Computed values

Formula & Space group & System & Theory & Remark & Calculated bandgap energy [eV] & expt. \\
\hline
As$_5$GaIn$_4$ & R3m & - & hybrid DFT (HSE06) & - & 0.37 & Ga0.2In0.8As (alloy, F-43m): band gap 0.51 eV (film, 300 K, direct, epitaxial single crystal on (100) GaAs, n = 1e17 to 1e18 cm-3, electroreflectance) \\
CN$_3$V$_4$ & Cmmm & on the lattice of Nb4CN3 & DFT (PBE) & - & 0.00 & - \\
Cu$_7$InO$_4$ & C2/m & -3% biaxial strain in the (001) plane, other dimensions held & HSE06+D3(BJ) & - & 0.69 & - \\
cubic lead titanate & - & started as Pm-3m & HSEsol & - & 2.68 & - \\
Sn3Ge2C9 & R3m & at 1.5 GPa & LAK & - & 0.00 & - \\
Hf$_3$O$_8$Zr & Amm2 & +3% uniaxial strain along [001], other dimensions held & BLYP & - & 4.31 & - \\
wurtzite zinc sulfide & P6$_3$mc & +2% biaxial strain in the (0001) plane, other dimensions held & PBE0@PBE & - & 3.94 & unstrained ZnS (2H, P63mc): band gap 3.91 eV (2 K, gap at Gamma) \\
Cl$_3$Mn$_2$N$_3$Sc$_2$ & P$\bar{6}$m2 & - & HSEsol & - & 0.00 & - \\
GeO$_8$Si$_2$Zr & C2/m & +1.6% biaxial strain in the (001) plane & GW (G₀W₀@PBE) & - & 4.85 & - \\
O$_2$SZn$_3$ & Imm2 & at 3 GPa & HSE06@PBE & - & 1.67 & - \\
MoO$_6$W & P4/mmm & at 7.5 GPa & SCAN & - & 0.21 & - \\
Cr2GeO4F2 & Pnma & - & HSEsol & not the ground state & 4.22 & - \\
SnGeO2 & - & sheet & DFT (r2SCAN) & - & 2.37 & - \\
tetragonal calcium titanate perovskite & - & - & LAK & - & 2.87 & CaTiO3 (perovskite, Pnma): band gap 3.5 eV (approximate) \\
SnSi7 & R3m & on the lattice of GeSi7 & GFN1-xTB (tight binding) & doubtful: so small a gap may close between the k-points & 0.10 & - \\
AlGa$_3$P$_2$Sb$_2$ & Amm2 & on the lattice of Ga3AlP2As2 & revPBE & - & 0.49 & - \\